Calculated properties

| Compound | System | Method | Remark | Total electron-impact ionization cross section at 70 eV [Å²] | Total electron-impact ionization cross section at 100 eV [Å²] | Total electron-impact ionization cross section at 200 eV [Å²] | Total electron-impact ionization cross section at 500 eV [Å²] | Total electron-impact ionization cross section at 1000 eV [Å²] |
|---|---|---|---|---|---|---|---|---|
| gaseous Htriaz | name: 1,3-diisopropyltriazene | binary-encounter-Bethe (BEB) theory on Hartree-Fock orbitals with an ωB97M-V threshold | not checked against measurements | 21.1 | 20.8 | 16.8 | 9.94 | 6.05 |
| gaseous TeH(NHMe) | name: hydrido(methylamido)tellurium | binary-encounter-Bethe (BEB) theory on Hartree-Fock orbitals with an ωB97M-V threshold | not checked against measurements | 10.6 | 9.96 | 7.57 | 4.31 | 2.58 |
| gaseous WH2Cl | name: chlorodihydridotungsten | binary-encounter-Bethe (BEB) theory on Hartree-Fock orbitals with an ωB97M-V threshold | not checked against measurements; Hartree-Fock's electronic state may differ from DFT's | 9.15 | 8.74 | 6.78 | 3.92 | 2.36 |
| gaseous RuCl3(OH) | name: trichloro(hydroxo)ruthenium | binary-encounter-Bethe (BEB) theory on Hartree-Fock orbitals with an ωB97M-V threshold | not checked against measurements; Hartree-Fock's electronic state may differ from DFT's | 14.5 | 14.3 | 11.6 | 6.95 | 4.24 |
| gaseous SnMe(OH)2 | name: dihydroxo(methyl)tin | binary-encounter-Bethe (BEB) theory on Hartree-Fock orbitals with an ωB97M-V threshold | not checked against measurements | 9.94 | 9.80 | 7.93 | 4.73 | 2.88 |
| gaseous ReCl4 | name: rhenium tetrachloride | binary-encounter-Bethe (BEB) theory on Hartree-Fock orbitals with an ωB97M-V threshold | not checked against measurements; Hartree-Fock's electronic state may differ from DFT's | 15.8 | 15.3 | 12.1 | 7.07 | 4.27 |
| gaseous TiOBr | name: bromooxotitanium | binary-encounter-Bethe (BEB) theory on Hartree-Fock orbitals with an ωB97M-V threshold | not checked against measurements; its ionization threshold is unsure; Hartree-Fock's electronic state may differ from DFT's | 9.11 | 8.82 | 7.04 | 4.18 | 2.55 |
| gaseous AsHF | name: fluorohydridoarsenic | binary-encounter-Bethe (BEB) theory on Hartree-Fock orbitals with an ωB97M-V threshold | not checked against measurements | 4.82 | 4.72 | 3.81 | 2.28 | 1.40 |
| gaseous Zr(SiH3)(OMe)3 | name: trimethoxo(silyl)zirconium | binary-encounter-Bethe (BEB) theory on Hartree-Fock orbitals with an ωB97M-V threshold | not checked against measurements; Hartree-Fock's electronic state may differ from DFT's | 21.0 | 20.7 | 16.7 | 9.94 | 6.06 |
| gaseous MoCl3 | name: molybdenum trichloride | binary-encounter-Bethe (BEB) theory on Hartree-Fock orbitals with an ωB97M-V threshold | not checked against measurements; Hartree-Fock's electronic state may differ from DFT's | 13.3 | 12.9 | 10.1 | 5.91 | 3.57 |
| gaseous SiMe2(OEt)2 | name: diethoxydimethylsilane | binary-encounter-Bethe (BEB) theory on Hartree-Fock orbitals with an ωB97M-V threshold | not checked against measurements | 21.6 | 21.4 | 17.3 | 10.3 | 6.25 |
| gaseous Hdmae | name: 2-dimethylaminoethanol | binary-encounter-Bethe (BEB) theory on Hartree-Fock orbitals with an ωB97M-V threshold | not checked against measurements | 14.1 | 14.0 | 11.4 | 6.83 | 4.17 |
| gaseous IrCl3 | name: iridium trichloride | binary-encounter-Bethe (BEB) theory on Hartree-Fock orbitals with an ωB97M-V threshold | not checked against measurements; Hartree-Fock's electronic state may differ from DFT's | 13.4 | 13.1 | 10.4 | 6.15 | 3.73 |
| gaseous Nb(NtBu)H3 | name: (tert-butylimido)trihydridoniobium | binary-encounter-Bethe (BEB) theory on Hartree-Fock orbitals with an ωB97M-V threshold | not checked against measurements; Hartree-Fock's electronic state may differ from DFT's | 18.4 | 17.9 | 14.1 | 8.25 | 4.99 |
| gaseous CoCl2(NHMe2) | name: dichloro(dimethylamine)cobalt | binary-encounter-Bethe (BEB) theory on Hartree-Fock orbitals with an ωB97M-V threshold | not checked against measurements; Hartree-Fock's electronic state may differ from DFT's | 16.5 | 16.3 | 13.3 | 8.03 | 4.95 |
| gaseous TaCl2 | name: tantalum dichloride | binary-encounter-Bethe (BEB) theory on Hartree-Fock orbitals with an ωB97M-V threshold | not checked against measurements; Hartree-Fock's electronic state may differ from DFT's; a ground state's spin is unsure | 11.8 | 11.2 | 8.56 | 4.90 | 2.94 |
| gaseous ZrCp2Cl2 | name: dichlorobis(cyclopentadienyl)zirconium | binary-encounter-Bethe (BEB) theory on Hartree-Fock orbitals with an ωB97M-V threshold | not checked against measurements; Hartree-Fock's electronic state may differ from DFT's | 30.7 | 29.8 | 23.5 | 13.7 | 8.32 |
| gaseous IrClBr3 | name: tribromochloroiridium | binary-encounter-Bethe (BEB) theory on Hartree-Fock orbitals with an ωB97M-V threshold | not checked against measurements; its ionization threshold is unsure; Hartree-Fock's electronic state may differ from DFT's; a ground state's spin is unsure | 18.7 | 17.9 | 13.9 | 8.03 | 4.83 |
| gaseous As(tBu) | name: (tert-butyl)arsenic | binary-encounter-Bethe (BEB) theory on Hartree-Fock orbitals with an ωB97M-V threshold | not checked against measurements | 14.9 | 14.2 | 10.9 | 6.23 | 3.74 |
| gaseous Si5H12 | name: neopentasilane | binary-encounter-Bethe (BEB) theory on Hartree-Fock orbitals with an ωB97M-V threshold | not checked against measurements | 21.1 | 19.4 | 14.2 | 7.77 | 4.58 |